First-principles data

| formula | symmetry | system | method | result |
|---|---|---|---|---|
| anti-Ruddlesden-Popper Ca4Sb2O | I4/mmm | - | G0W0 from r2SCAN (with r2SCAN's spin-orbit coupling added) | calculated least direct gap by G0W0 with spin-orbit coupling 2.19 eV; calculated excess of the least direct gap over the band gap by G0W0 with spin-orbit coupling 0.24 eV |
| Nb3SeI3Br4 | P3m1 | - | DD-r2SCANH with spin-orbit coupling | calculated band gap 1.55 eV |
| orthorhombic ScCuAl | Amm2 | - | r2SCAN | magnetic moment 0.00 μB/atom |
| monoclinic InGa2AlO6 | C2/c | Co(i) defect | r2SCAN, against HSE06's band edges | defect's donor level, below the conduction-band bottom 0.07 eV; defect's deepest level, from the nearer band edge 1.14 eV |
| Bi2GaO5 | C2/c | (20-1) surface | r2SCAN | surface energy 0.56 J/m2 |
| cubic Zn3BeSe4 | P-43m | - | a calculation of effective masses (r2SCAN on HSE06's structure, without spin-orbit coupling) | distance from the electrons' edge to the other spin's 0.00 eV; electrons' distance to the next band at their edge 0.95 eV; holes' least distance to the next band, among the states near their edge 0.00 eV; hole mass in the lightest direction 0.76 mₑ; hole mass in the heaviest direction 0.76 mₑ; distance from the holes' edge to the other spin's 0.00 eV |
| triclinic Ag24MnP24S23 | P1 | - | r2SCAN | formation energy -0.14 eV/atom |
| hexagonal Sc2Ge3O9 | P63/mcm | - | DD-r2SCANH with spin-orbit coupling | calculated band gap 6.42 eV |